a-InGaZnO$_{4}$ model prepared by cooling at 3 K/ps, O atom (bonded to 1 In and 3 Zn at 1.93 to 2.15 Å), quenched structure 5, no defects
functional: LAK on r2SCAN geometries
remark: such values missed their lab check; a learned potential made the glass
C_Q(¹⁷O): -2.80 MHz